Calculated properties

Q: What does DFT-LDA give for Lu₄Se₃S (Pm-3m) (remark: doubtful: it includes the strain energy of another functional's geometry)?
A: The energy of mixing from LuS and LuSe in the Fm-3m structure is 21.01 meV/atom.